[r2SCAN+rVV10] Fe3Ag2Cl13 [P1]: magnetic moment = 0.72 μB per atom
[r2SCAN+rVV10] ZnKP [P-6m2]: magnetic moment = 0.00 μB per atom
[r2SCAN+U] MnCuNaO4 [P21/m] (remark: the magnetic order is undecided): magnetic moment = 0.14 μB per atom
[r2SCAN+rVV10] FeCa2O3Br [I4mm]: magnetic moment = 0.00 μB per atom
[r2SCAN meta-GGA] Cu4NaS3 [R-3m]: magnetic moment = 0.00 μB per atom
[r2SCAN meta-GGA] ZrIr2Be [Fm-3m]: magnetic moment = 0.00 μB per atom
[r2SCAN meta-GGA] CaAuSb [P63/mmc]: magnetic moment = 0.00 μB per atom
[r2SCAN meta-GGA] VAg2TlO4 [I-42m]: magnetic moment = 0.00 μB per atom
[r2SCAN meta-GGA] Ga7Mn9Ge4 [P4mm]: magnetic moment = 0.21 μB per atom
[r2SCAN meta-GGA] LuCoC2 [Amm2]: magnetic moment = 0.00 μB per atom
[HSE06 hybrid DFT] RbCl (rubidium chloride) [Pm-3m]: magnetic moment = 0.00 μB per atom
[r2SCAN meta-GGA] NpF4 (neptunium(IV) fluoride) [Pm-3m] (remark: the magnetic order is undecided): magnetic moment = 0.20 μB per atom
[r2SCAN meta-GGA] half-Heusler RuZrTe: magnetic moment = 0.00 μB per atom
[r2SCAN meta-GGA] Li2GeWO6 [Pnn2]: magnetic moment = 0.00 μB per atom
[r2SCAN meta-GGA] CuPt2Si [Fm-3m]: magnetic moment = 0.00 μB per atom
[r2SCAN meta-GGA] CsTl2F7 [I4/mmm]: magnetic moment = 0.00 μB per atom